First-principles data

Task: estimate the r²SCAN result for the N-vacancy pair (N$_\text{P}$–V$_\text{P}$) in zinc-blende InP (charge +1).
Answer: In Bader charge (one atom, 1.6 Å from the defect center) 0.92 e, In Bader charge (one atom, 3.0 Å from the defect center) 0.95 e, Bader charge on a single In atom at 3.1 Å from the defect centre, the lower of 2 distinct values there 0.54 e, Bader charge on a single In atom at 3.1 Å from the defect centre, the higher of 2 distinct values there 0.97 e, P Bader charge (one atom, 3.3 Å from the defect center) -0.81 e and In Bader charge (one atom, 3.5 Å from the defect center) 0.72 e